First-principles data

B3LYP-D4/C-PCM with no outer waters run on [Ce(C₃H₂O₄)(H₂O)₈]+ in aqueous media, tricapped trigonal prismatic, doublet, ligand bound by 1 carboxyl O; ligand, in any protonation state: malonate finished: O–H distance for the bond involving the most positive hydrogen atom = 0.970 Å, zero-point energy = 646.0 kJ mol⁻¹, CN_Ce = 9